First-principles data

formula, symmetry, case, method, remark, result, measured
Na₂PdTe₂, "Cmc2₁, No. 36", -, HSE06, -, calculated direct band gap 1.65 eV; D_calc 4.91 g/cm3; ΔE vs. competing phases -11 meV per atom, -
CrIBr₂, "P1̄, No. 2", -, HSE06, -, calculated direct band gap 2.51 eV, -
(C₄H₆ON₃)(HSO₄), "Cc, No. 9", -, r²SCAN+D4, -, calculated direct band gap 3.98 eV, -
InAlTe3, Cc, -, HSEsol, -, calculated direct band gap 1.85 eV; calculated fundamental gap including spin–orbit effects 1.52 eV; D_calc 5.26 g/cm3; ΔE vs. competing phases -2 meV per atom, -
Li₂ZnSiS₄, "I4̄2m, No. 121", -, HSE06, -, calculated direct band gap 4.08 eV; D_calc 2.55 g/cm3, -
BiInO3, Pnma, -, r²SCAN+rVV10, -, calculated direct band gap 3.15 eV, -
Si(CN₂)₂, "Pn3̄m, No. 224", -, HSE06, -, calculated direct band gap 5.57 eV, -
NaFeS₂, "I4̄2d, No. 122", -, HSE06, -, calculated direct band gap 2.78 eV; D_calc 2.54 g/cm3, -
Cs₃NiCl₅, "Cmcm, No. 63", -, r²SCAN+U, -, calculated direct band gap 3.03 eV, -
Mg₃CdSe₄, "P4̄3m, No. 215", -, HSE06, -, calculated direct band gap 3.03 eV, -
CdSe, Fm-3m, -, HSE06, -, calculated direct band gap 1.91 eV, "CdSe (α, P63mc): band gap = 1.74 eV (298 K)"
BaS2O7, P-1, -, HSE06, -, calculated direct band gap 7.37 eV; D_calc 3.04 g/cm3; ΔE vs. competing phases -13 meV per atom, -
KTbSe₄, "P4/nbm, No. 125", -, PBE, 4f levels left out, calculated direct band gap 1.41 eV, -
LuAlF₆, "Fm3̄m, No. 225", -, PBE0, -, calculated direct band gap 10.25 eV; D_calc 4.28 g/cm3; ΔE vs. competing phases -13 meV per atom, -
Li₆BiH₂I, "P6₃/mmc, No. 194", -, HSE06, -, calculated direct band gap 2.04 eV, -
HfO₂, "P6₃/mmc, No. 194", -, PBE, -, calculated direct band gap 1.05 eV, HfO2 (phase not stated): smallest direct gap = 5.9 eV
Rb₂SiF₆, "Fm3̄m, No. 225", -, HSE06, -, calculated direct band gap 9.57 eV, -
RbTlI₂, "I4₁/amd, No. 141", -, HSE06, -, calculated direct band gap 3.75 eV, -
RbKO, "R3̄m, No. 166", -, r²SCAN+rVV10, -, calculated direct band gap 1.76 eV, -
LiNiCrF₆, "R3, No. 146", -, r2SCAN, -, calculated direct band gap 3.12 eV, -
ZnGeI4, Pm, -, HSE06, -, calculated direct band gap 3.20 eV, -
LuAuSn, "F4̄3m, No. 216", -, HSE06, -, calculated direct band gap 1.47 eV, -
Hf₅Sn₂Te₂S₁₀, "C2/m, No. 12", spin-restricted, r²SCAN+rVV10, -, calculated direct band gap 0.82 eV, -
IrPS, "Pca2₁, No. 29", -, PBE, -, calculated direct band gap 2.38 eV, -